Simulation summary

When an O atom (bonded to 1 In and 3 Zn; 3.72 Å from the defect) at interstitial H (charge -1; as a hydroxyl; nearest metals Zn at 2.4 Å, Zn at 2.4 Å, In at 2.5 Å, In at 2.6 Å and Zn at 3.4 Å) in amorphous oxide of In and Zn in the atomic ratio 1:3 is calculated with HSE06 on r2SCAN geometries (remark: such values missed their lab check; a learned potential made the glass; it may ionize in a larger cell; metals trap two of the electrons, and in HSE06 such forms are almost never as stable as charge +1; the sign means little, as η is near 1), the C_Q(¹⁷O) is 1.45 MHz.

When three-reactant thermal ALD of rhodium on the Rh(211) facet, with a Rh(CH$_2$CHCH$_2$)(CO)$_2$ dose, then an O$_2$ dose, then a H$_2$ dose (doses: 10 Pa for 2 s then 100 Pa for 10 s then 100 Pa for 10 s, with 5 s purges) is calculated with a mean-field microkinetic model on RPBE//rev-vdW-DF2 (worse than guessing on published processes) (remark: this model missed its lab check; every site acts as a step edge in the model; the precursor already loosens a ligand as it lands; the model has no sink for the precursor's carbon, so any that stays limits growth; saturation is unsure, as dense layers rebuild the surface; self-limited growth, with solid C favoured), the net Rh GPC at 100 °C is 1.2 atoms/nm².

We ran PBE0-D3(BJ)//ωB97X-D3(BJ) on the appearance of Cl⁺ from gaseous BHCl$_2$ under electron impact (co-products: BHCl + 2 e⁻) (remark: not checked against measurements) and found that its thermochemical threshold at 0 K is 18.14 eV.

We ran optB88-vdW//r2SCAN+rVV10 on (diisopropylamino)silane adsorbed on a full inhibitor layer of aniline (bound by aniline → C6H6N* + ½ H2; 5.4 per nm²), less one molecule per cell, on clean Cu(111) (1.48 nm² surface unit cell) (remark: not checked against measurements) and found that its E$_{ads}$ of the molecule (negative = bound) is -0.57 eV.

We ran LAK on r2SCAN geometries on an In atom (bonded to 6 O; to 5 O without the defect; 4.00 Å from the defect) at an O vacancy holding two H (charge 0; as two H on metals; the missing O was bonded to 3 In; nearest metals In at 2.0 Å, In at 2.2 Å, In at 2.3 Å, Ga at 3.0 Å and Zn at 3.1 Å) in amorphous In-Ga-Zn-O (In:Ga:Zn = 4:2:3) (remark: such values missed their lab check, which had only other elements; a learned potential made the glass) and found that its ¹¹⁵In quadrupolar coupling constant C_Q is -284 MHz.

We ran r²SCAN on an O atom (bonded to 3 In and 1 Zn; 3.30 Å from the defect) at an O vacancy (charge 0; the missing O was bonded to 2 In and 2 Ga; nearest metals In at 1.9 Å, Ga at 2.2 Å, In at 2.3 Å, Ga at 2.4 Å and In at 2.9 Å) in amorphous In-Ga-Zn-O (In:Ga:Zn = 3:2:1) (remark: not checked against measurements; a learned potential made the glass; with the core hole its sign may differ) and found that its initial-state contribution to the O 1s binding energy shift from the average over O atoms in the defect-free film is 0.04 eV and its O 1s binding energy shift in the initial-state approximation, relative to the same atom without the defect is -0.11 eV.

When Si3H8 adsorbed on Si-terminated MnP-type RhSi(011) (axes b < a < c) is calculated with r2SCAN+rVV10//rev-vdW-DF2 (remark: the same calculation in rev-vdW-DF2 missed its lab check; some starts fell apart, so it may be short-lived), the E$_{ad}$ (negative = bound) is -1.34 eV and the formation energy relative to SiH$_4$(g) and H$_2$(g) is -1.16 eV.

We ran CCSD(T)//ωB97X-D3(BJ) on the gas-phase dissociative ionization e⁻ + RuMeF3 → RuMeF2 + F⁺ + 2 e⁻ (remark: not checked against measurements; a ground state's spin is unsure) and found that its thermochemical threshold at 0 K is 20.53 eV.